Computed values

Task: estimate the GFN1-xTB (tight binding) result for Si3GeSn2 (Imm2) (-0.8% uniaxial strain along [001]).
Answer: energy difference ΔE with respect to the unstrained lattice 0.140 meV/atom and uniaxial stress σ (positive in tension) -0.400 GPa

Task: estimate the PET-MAD-S 1.6 (machine-learned potential) result for tetragonal Cu15Al4 (P4/mmm) (-1% biaxial strain in the (001) plane).
Answer: energy difference ΔE with respect to the unstrained lattice 0.927 meV/atom and mean in-plane normal stress in the tension-positive convention -1.244 GPa

Q: What does PBEsol give for B20 FeSi (+2% biaxial strain in the (111) plane, other dimensions held)?
A: The energy difference ΔE with respect to the unstrained lattice is 14.45 meV/atom and the mean in-plane normal stress in the tension-positive convention is 10.44 GPa.

Task: estimate the PBEsol result for trigonal CdZn2S2Te (P3m1) (-0.5% biaxial strain in the (11-20) plane).
Answer: energy difference ΔE with respect to the unstrained lattice 0.472 meV/atom and mean in-plane normal stress in the tension-positive convention -0.517 GPa

Task: estimate the MACE-MPA-0 (machine-learned potential) result for Fe5Co3Pt2 (P4/mmm) (-3% biaxial strain in the (001) plane).
Answer: energy difference ΔE with respect to the unstrained lattice 11.93 meV/atom and mean in-plane normal stress in the tension-positive convention -4.996 GPa

Task: estimate the PET-OMat-S (machine-learned potential) result for monoclinic TiMo2SnS8 (C2/m) (+1.6% biaxial strain in the (001) plane).
Answer: energy difference ΔE with respect to the unstrained lattice 3.470 meV/atom and mean in-plane normal stress in the tension-positive convention 1.620 GPa

Q: What does CHGNet 0.3.0+D3(BJ) (machine-learned potential) give for orthorhombic MgAgP (Pnma) (+3% biaxial strain in the (001) plane, other dimensions held)?
A: The energy difference ΔE with respect to the unstrained lattice is 11.95 meV/atom and the mean in-plane normal stress in the tension-positive convention is 3.929 GPa.

Q: What does MEAM (force field) give for monoclinic MnFe2 (C2/m) (-1.5% uniaxial strain along [100]) (remark: doubtful)?
A: The energy difference ΔE with respect to the unstrained lattice is 0.956 meV/atom and the uniaxial stress σ (positive in tension) is -1.609 GPa.

Task: estimate the PET-OMat-S (machine-learned potential) result for hexagonal AuInO2 (P6_3/mmc) (-2.4% uniaxial strain along [11-20]).
Answer: energy difference ΔE with respect to the unstrained lattice 3.093 meV/atom and uniaxial stress σ (positive in tension) -2.704 GPa

Q: What does MACE-MPA-0 (machine-learned potential) give for hexagonal GaNbC2 (P6_3mc) (+3% biaxial strain in the (11-20) plane) (remark: doubtful: it relaxed to a cell whose proportions differ from the given one's by over 8%)?
A: The energy difference ΔE with respect to the unstrained lattice is 15.29 meV/atom and the mean in-plane normal stress in the tension-positive convention is 6.476 GPa.

Task: estimate the LDA result for hexagonal ScTlS2 (P6_3/mmc) (+2% biaxial strain in the (10-10) plane, other dimensions held).
Answer: energy difference ΔE with respect to the unstrained lattice 8.033 meV/atom and mean in-plane normal stress in the tension-positive convention 2.851 GPa

Q: What does rigid-ion Morse (force field) give for trigonal Mg2SiO4 (P-3m1) (+1.5% biaxial strain in the (10-10) plane)?
A: The energy difference ΔE with respect to the unstrained lattice is 3.425 meV/atom and the mean in-plane normal stress in the tension-positive convention is 3.357 GPa.

Task: estimate the PET-OMat-S (machine-learned potential) result for orthorhombic Ti2IrCo2Al (Amm2) (+1.5% biaxial strain in the (100) plane, other dimensions held).
Answer: energy difference ΔE with respect to the unstrained lattice 6.892 meV/atom and mean in-plane normal stress in the tension-positive convention 5.184 GPa

Task: estimate the PBE result for sulvanite-type Cu3TaSe4 (-0.5% uniaxial strain along [111]).
Answer: energy difference ΔE with respect to the unstrained lattice 0.057 meV/atom

Q: What does optB88-vdW give for monoclinic Al6AsP2Sb3 (Cm) (+1.6% uniaxial strain along [001]) (remark: doubtful: it includes the strain energy of another functional's geometry)?
A: The energy difference ΔE with respect to the unstrained lattice is 1.987 meV/atom.

Q: What does PET-MAD-S 1.6 (machine-learned potential) give for trigonal GeSi2C2Sn (P3m1) (+3.6% biaxial strain in the (0001) plane, other dimensions held)?
A: The energy difference ΔE with respect to the unstrained lattice is 30.66 meV/atom and the mean in-plane normal stress in the tension-positive convention is 8.142 GPa.